We ran r²SCAN on Mn2Pd6B (P4/mmm) and found that its permittivity at 633 nm (ε1) is -8.2 and its permittivity at 633 nm (ε2) is 29.
We ran r²SCAN+U on LiScVCl6 (P-31c, No. 163) and found that its site moments (V) is 2.48 μB.
When TlPO3 (P21/c, No. 14) is calculated with r²SCAN, the electron mass (at 11° from [10−1]) is 0.36 m_e, the electron mass (along b) is 0.75 m_e and the electron mass (at 30° from [101]) is 0.93 m_e.
When Nb2NiSn (P4/mmm, No. 123) is calculated with r²SCAN, the width of hyperbolic range is 0.00 eV and the mean interband ε2 from 800 to 2500 nm is 38.
When La2Zn15Al2 (R-3m, No. 166) is calculated with r²SCAN, the states at the Fermi level is 0.20 per eV per atom.
When Zr2BBr2 (R-3m, No. 166) is calculated with r²SCAN+rVV10, the wavelength (dip in reflectance) is 500 nm and the reflectance (dip in reflectance) is 16 %.
We ran r²SCAN on La2Pd9Sb3 (Cmcm) and found that its plasma frequency is 2.88 eV, its rms Fermi velocity is 3.69 ×10⁵ m/s, its resistivity times mean free path is 23.0 ×10⁻¹⁶ Ω m², its lowest plasma frequency is 2.67 eV, its highest plasma frequency is 3.10 eV and its resistivity times mean free path along best axis is 20.9 ×10⁻¹⁶ Ω m².
We ran r²SCAN on Li6PaO6 (R-3m) and found that its permittivity at 633 nm (ε1) is 1.7 and its permittivity at 633 nm (ε2) is 1.3.